First-principles data

binary-encounter-Bethe (BEB) theory on Hartree-Fock orbitals with an ωB97M-V threshold gives gaseous PH2Me (name: methylphosphine) (remark: not checked against measurements) a Maxwellian electron-impact ionization rate coefficient at T_e = 2 eV of 2.4e-16 m³/s, a Maxwellian electron-impact ionization rate coefficient at T_e = 3 eV of 1.8e-15 m³/s, a Maxwellian electron-impact ionization rate coefficient at T_e = 5 eV of 1.1e-14 m³/s and a Maxwellian electron-impact ionization rate coefficient at T_e = 10 eV of 5.5e-14 m³/s.

binary-encounter-Bethe (BEB) theory on Hartree-Fock orbitals with an ωB97M-V threshold predicts that gaseous NFBr2 (name: dibromofluoroamine) (remark: not checked against measurements) has a Maxwellian electron-impact ionization rate coefficient at T_e = 2 eV of 2e-16 m³/s, a Maxwellian electron-impact ionization rate coefficient at T_e = 3 eV of 1.8e-15 m³/s, a Maxwellian electron-impact ionization rate coefficient at T_e = 5 eV of 1.3e-14 m³/s and a Maxwellian electron-impact ionization rate coefficient at T_e = 10 eV of 6.6e-14 m³/s.

binary-encounter-Bethe (BEB) theory on Hartree-Fock orbitals with an ωB97M-V threshold gives gaseous ZrCl3(NH2) (name: amidotrichlorozirconium) (remark: not checked against measurements; Hartree-Fock's electronic state may differ from DFT's) a Maxwellian electron-impact ionization rate coefficient at T_e = 2 eV of 2.2e-16 m³/s, a Maxwellian electron-impact ionization rate coefficient at T_e = 3 eV of 2.3e-15 m³/s, a Maxwellian electron-impact ionization rate coefficient at T_e = 5 eV of 1.8e-14 m³/s and a Maxwellian electron-impact ionization rate coefficient at T_e = 10 eV of 1e-13 m³/s.

binary-encounter-Bethe (BEB) theory on Hartree-Fock orbitals with an ωB97M-V threshold predicts that gaseous BeO (name: beryllium monoxide) (remark: not checked against measurements) has a Maxwellian electron-impact ionization rate coefficient at T_e = 2 eV of 2e-16 m³/s, a Maxwellian electron-impact ionization rate coefficient at T_e = 3 eV of 1.4e-15 m³/s, a Maxwellian electron-impact ionization rate coefficient at T_e = 5 eV of 8e-15 m³/s and a Maxwellian electron-impact ionization rate coefficient at T_e = 10 eV of 3.5e-14 m³/s.

binary-encounter-Bethe (BEB) theory on Hartree-Fock orbitals with an ωB97M-V threshold gives gaseous AlBr3(thf) (name: tribromo(tetrahydrofuran)aluminium) (remark: not checked against measurements) a Maxwellian electron-impact ionization rate coefficient at T_e = 2 eV of 6.3e-16 m³/s, a Maxwellian electron-impact ionization rate coefficient at T_e = 3 eV of 5.4e-15 m³/s, a Maxwellian electron-impact ionization rate coefficient at T_e = 5 eV of 3.5e-14 m³/s and a Maxwellian electron-impact ionization rate coefficient at T_e = 10 eV of 1.8e-13 m³/s.

binary-encounter-Bethe (BEB) theory on Hartree-Fock orbitals with an ωB97M-V threshold predicts that gaseous SiF4(thf) (name: tetrafluoro(tetrahydrofuran)silicon) (remark: not checked against measurements) has a Maxwellian electron-impact ionization rate coefficient at T_e = 2 eV of 9.4e-17 m³/s, a Maxwellian electron-impact ionization rate coefficient at T_e = 3 eV of 1.1e-15 m³/s, a Maxwellian electron-impact ionization rate coefficient at T_e = 5 eV of 1e-14 m³/s and a Maxwellian electron-impact ionization rate coefficient at T_e = 10 eV of 7.5e-14 m³/s.

binary-encounter-Bethe (BEB) theory on Hartree-Fock orbitals with an ωB97M-V threshold gives gaseous In(C5Me5) (name: (pentamethylcyclopentadienyl)indium) (remark: not checked against measurements) a Maxwellian electron-impact ionization rate coefficient at T_e = 2 eV of 2.1e-15 m³/s, a Maxwellian electron-impact ionization rate coefficient at T_e = 3 eV of 1.1e-14 m³/s, a Maxwellian electron-impact ionization rate coefficient at T_e = 5 eV of 5.2e-14 m³/s and a Maxwellian electron-impact ionization rate coefficient at T_e = 10 eV of 2.2e-13 m³/s.

binary-encounter-Bethe (BEB) theory on Hartree-Fock orbitals with an ωB97M-V threshold predicts that gaseous ZnEt(OEt) (name: ethoxo(ethyl)zinc) (remark: not checked against measurements) has a Maxwellian electron-impact ionization rate coefficient at T_e = 2 eV of 3.2e-16 m³/s, a Maxwellian electron-impact ionization rate coefficient at T_e = 3 eV of 2.6e-15 m³/s, a Maxwellian electron-impact ionization rate coefficient at T_e = 5 eV of 1.8e-14 m³/s and a Maxwellian electron-impact ionization rate coefficient at T_e = 10 eV of 9.6e-14 m³/s.

binary-encounter-Bethe (BEB) theory on Hartree-Fock orbitals with an ωB97M-V threshold predicts that gaseous SiCl2(NMe3) (name: dichloro(trimethylamine)silicon) (remark: not checked against measurements) has a Maxwellian electron-impact ionization rate coefficient at T_e = 2 eV of 7.3e-16 m³/s, a Maxwellian electron-impact ionization rate coefficient at T_e = 3 eV of 4.8e-15 m³/s, a Maxwellian electron-impact ionization rate coefficient at T_e = 5 eV of 2.8e-14 m³/s and a Maxwellian electron-impact ionization rate coefficient at T_e = 10 eV of 1.4e-13 m³/s.

binary-encounter-Bethe (BEB) theory on Hartree-Fock orbitals with an ωB97M-V threshold gives gaseous LaCl3(PH3) (name: trichloro(phosphine)lanthanum) (remark: not checked against measurements; Hartree-Fock's electronic state may differ from DFT's) a Maxwellian electron-impact ionization rate coefficient at T_e = 2 eV of 4.5e-16 m³/s, a Maxwellian electron-impact ionization rate coefficient at T_e = 3 eV of 4.1e-15 m³/s, a Maxwellian electron-impact ionization rate coefficient at T_e = 5 eV of 2.8e-14 m³/s and a Maxwellian electron-impact ionization rate coefficient at T_e = 10 eV of 1.4e-13 m³/s.

binary-encounter-Bethe (BEB) theory on Hartree-Fock orbitals with an ωB97M-V threshold predicts that gaseous TeH(OEt) (name: ethoxohydridotellurium) (remark: not checked against measurements) has a Maxwellian electron-impact ionization rate coefficient at T_e = 2 eV of 5.5e-16 m³/s, a Maxwellian electron-impact ionization rate coefficient at T_e = 3 eV of 3.5e-15 m³/s, a Maxwellian electron-impact ionization rate coefficient at T_e = 5 eV of 1.9e-14 m³/s and a Maxwellian electron-impact ionization rate coefficient at T_e = 10 eV of 9e-14 m³/s.

binary-encounter-Bethe (BEB) theory on Hartree-Fock orbitals with an ωB97M-V threshold gives gaseous GaMe2(OtBu) (name: (tert-butoxo)dimethylgallium) (remark: not checked against measurements) a Maxwellian electron-impact ionization rate coefficient at T_e = 2 eV of 3.3e-16 m³/s, a Maxwellian electron-impact ionization rate coefficient at T_e = 3 eV of 3e-15 m³/s, a Maxwellian electron-impact ionization rate coefficient at T_e = 5 eV of 2.2e-14 m³/s and a Maxwellian electron-impact ionization rate coefficient at T_e = 10 eV of 1.3e-13 m³/s.

binary-encounter-Bethe (BEB) theory on Hartree-Fock orbitals with an ωB97M-V threshold predicts that gaseous CHF2CF2CHF2 (name: 1,1,2,2,3,3-hexafluoropropane) (remark: not checked against measurements; its ionization threshold is unsure) has a Maxwellian electron-impact ionization rate coefficient at T_e = 2 eV of 2e-17 m³/s, a Maxwellian electron-impact ionization rate coefficient at T_e = 3 eV of 3e-16 m³/s, a Maxwellian electron-impact ionization rate coefficient at T_e = 5 eV of 3.7e-15 m³/s and a Maxwellian electron-impact ionization rate coefficient at T_e = 10 eV of 3.4e-14 m³/s.

binary-encounter-Bethe (BEB) theory on Hartree-Fock orbitals with an ωB97M-V threshold gives gaseous AlMeF2 (name: difluoro(methyl)aluminium) (remark: not checked against measurements) a Maxwellian electron-impact ionization rate coefficient at T_e = 2 eV of 4.6e-17 m³/s, a Maxwellian electron-impact ionization rate coefficient at T_e = 3 eV of 5.6e-16 m³/s, a Maxwellian electron-impact ionization rate coefficient at T_e = 5 eV of 5.2e-15 m³/s and a Maxwellian electron-impact ionization rate coefficient at T_e = 10 eV of 3.6e-14 m³/s.

binary-encounter-Bethe (BEB) theory on Hartree-Fock orbitals with an ωB97M-V threshold gives gaseous Mo(PhEt)(CO)2 (name: dicarbonyl(ethylbenzene)molybdenum) (remark: not checked against measurements; Hartree-Fock's electronic state may differ from DFT's) a Maxwellian electron-impact ionization rate coefficient at T_e = 2 eV of 2e-15 m³/s, a Maxwellian electron-impact ionization rate coefficient at T_e = 3 eV of 1e-14 m³/s, a Maxwellian electron-impact ionization rate coefficient at T_e = 5 eV of 4.8e-14 m³/s and a Maxwellian electron-impact ionization rate coefficient at T_e = 10 eV of 2.1e-13 m³/s.

binary-encounter-Bethe (BEB) theory on Hartree-Fock orbitals with an ωB97M-V threshold predicts that gaseous C6HF5 (name: pentafluorobenzene) (remark: not checked against measurements) has a Maxwellian electron-impact ionization rate coefficient at T_e = 2 eV of 1.9e-16 m³/s, a Maxwellian electron-impact ionization rate coefficient at T_e = 3 eV of 1.5e-15 m³/s, a Maxwellian electron-impact ionization rate coefficient at T_e = 5 eV of 1e-14 m³/s and a Maxwellian electron-impact ionization rate coefficient at T_e = 10 eV of 6.3e-14 m³/s.